Calculated properties

When the Ga(Si) defect in fluorite-type cobalt disilicide (1-in-16 replacement) is calculated with PBE (remark: doubtful: it includes the strain energy of another functional's geometry), the substitution energy is 0.73 eV.
We ran r2SCAN on a (110)-oriented cadmium tin phosphide chalcopyrite surface (6.3 Å slab) and found that its electron affinity is 4.74 eV. In experiments on CdSnP2 (chalcopyrite, I-42d), the electron affinity is 4.41 eV.
We ran PBE+D3(BJ) on a (11-20)-oriented KSrCO3F surface (P-6m2, hexagonal) (13.1 Å slab) and found that its electron affinity is 1.80 eV.
We ran LDA on a (001)-oriented MoCrSi2 surface (P2_1, monoclinic) (14.1 Å slab) (remark: doubtful: it includes the strain energy of another functional's geometry) and found that its surface energy is 2.59 J/m2.
We ran PBEsol on B1 titanium carbide and found that its lattice constant a is 4.293 Å. Experimentally, it has a = 4.315 Å (NaCl type (B1)).
We ran r2SCAN on a (001)-oriented InBeN surface (Cmce, orthorhombic) (7.5 Å slab) and found that its electron affinity is 4.30 eV.
When the As(Te) defect (next to 4 Hg) in CdHg2Te3 (P3m1, trigonal) (1-in-12 replacement) is calculated with r²SCAN+D3(BJ) (remark: doubtful: it includes the strain energy of another functional's geometry), the substitution energy is 1.00 eV.
We ran PBE+D3 on CsRbO6Cl2 (R3m) (remark: doubtful: it relaxed to a cell whose proportions differ from the given one's by over 8%) and found that its formation energy is -0.89 eV/atom.
We ran PBEsol on the neutral V(Nb) defect in NbW3 (P4/mmm, tetragonal) (32-atom supercell) and found that its mean outward shift of the defect site's first shell of neighbours is -0.045 Å and its largest shift of a host atom is 0.045 Å.
When HfSSe (P-3m1, trigonal) is calculated with PBE0, the calculated widest gap near the Fermi level is 1.926 eV and the calculated gap between filled and empty levels is 1.926 eV.
We ran PBEsol on the Ni(Pd) defect in iron palladium (R-3m, rhombohedral) (12.5% Ni-doped) and found that its density of states within about 0.4 eV of the Fermi level is 0.931 states/eV per atom, its spin polarisation near the Fermi level is -60.70 %, its net spin moment of the cell is 25.07 μB and its largest spin moment on one atom is 2.787 μB.
When the neutral V(O) defect (site 2 of 4) in BST50 (P4mm, tetragonal) (30-atom supercell) is calculated with PBEsol (remark: doubtful: the moment doesn't fit the electron count, so bands are partly filled on this k-mesh), the calculated widest gap near the Fermi level is 1.752 eV and the calculated gap between filled and empty levels is 0.000 eV. Experiment gives Ba0.5Sr0.5TiO3 (alloy, Pm-3m) an optical gap of 3.2 eV (film, spin-coated at 8000 rpm on Si, annealed at 850 C, Tauc plot from reflectance).
When a sheet of 1T-TiSe2 (P-3m1) (4 layers) is calculated with PBE+D3(BJ), the mean distance to the nearest neighbour is 2.543 Å, the height between the outermost atoms is 20.87 Å and the mean spacing of the layers is 5.911 Å.
When the neutral V(N) defect (next to 3 Sc and 3 Y) in YScN2 (P-1, triclinic) (24-atom supercell) is calculated with LDA, the mean outward shift of the defect site's first shell of neighbours is 0.071 Å and the largest shift of a host atom is 0.111 Å.
We ran vdW-DF-cx on a (010)-oriented MgZn3O4 surface (Cm, monoclinic) (4.9 Å slab) (remark: doubtful: it includes the strain energy of another functional's geometry) and found that its surface energy is 1.48 J/m2.
When the P(Te) defect (next to 3 Sc) in ScGeSbTe4 (R3m, rhombohedral) (1-in-16 replacement) is calculated with LDA, the density of states within about 0.4 eV of the Fermi level is 0.128 states/eV per atom.